Simulation summary

* reaction Ni(iPr-dad)2(g) + 6 N2H4(g) → Ni(s) + 16 HCN(g) + 20 H2(g), iPr-dad: 1,4-diisopropyl-1,4-diazabutadiene: RPBE//rev-vdW-DF2 (remark: this method missed its lab check, putting depositions too far uphill) electronic reaction energy 19.63 eV, reaction free energy with each gas at 1 bar (200 °C) -5.51 eV, reaction free energy with each gas at 1 bar (300 °C) -9.60 eV, reaction free energy with each gas at 1 bar (400 °C) -13.75 eV
* reaction W((CH3)3CN)2(N(CH3)2)2(g) + NH3(g) → W(s) + 5 HCN(g) + 7 CH4(g): optB88-vdW//rev-vdW-DF2 (remark: this method missed its lab check, putting depositions too far uphill) electronic reaction energy 5.80 eV, reaction free energy with each gas at 1 bar (200 °C) -2.21 eV, reaction free energy with each gas at 1 bar (300 °C) -3.68 eV, reaction free energy with each gas at 1 bar (400 °C) -5.13 eV